Calculated properties

Within transition-state theory on CCSD(T)//PBE0-D3(BJ), the gas-phase reaction Hf(OMe)3(OiPr) → Hf(OH)(OMe)3 + propene (remark: not checked against measurements) is found to have a log10 k∞ (s⁻¹) at 200 °C of -16.9, a log10 k∞ (s⁻¹) at 300 °C of -11.6 and a log10 k∞ (s⁻¹) at 400 °C of -7.8. (Ga, Sb) co-doped rutile TiO2 with 4 Ga and 4 Sb on Ti sites in 8 formula units (most favorable arrangement found, cell and ions relaxed, space group P-421m, axes referred to ideal rutile, a ≤ b) was studied in DFT-PBEsol (remark: the same calculation in r2SCAN+rVV10 missed its lab check; the gap is narrow, which makes responses unsure; undoped rutile TiO2 comes out much too soft), where its soft-mode fraction of the ionic dielectric constant along a equals 0.64, its relative contribution of the soft mode to the lattice dielectric constant along b equals 0.64 and its soft-mode fraction of the ionic dielectric constant along c equals 0.16. Within r2SCAN+rVV10//rev-vdW-DF2, TaHBr4 surface species on an Al3Ta(110) slab with aluminum termination (remark: the same calculation in rev-vdW-DF2 missed its lab check) is found to have a formation energy relative to Ta(s), HBr(g) and H2(g) of -6.02 eV. An O atom (bonded to 3 Ga; 3.84 Å from the defect) at an O vacancy holding two H (charge +2; as one H on metal and a hydroxyl; the missing O was bonded to 4 Ga; nearest metals Ga at 1.8 Å, Ga at 2.1 Å, Ga at 2.2 Å, Ga at 2.4 Å and Ga at 3.3 Å) in amorphous Ga2O3 was studied in HSE06 on r2SCAN geometries (remark: such values missed their lab check; a learned potential made the glass), where its ¹⁷O C_Q equals 4.55 MHz.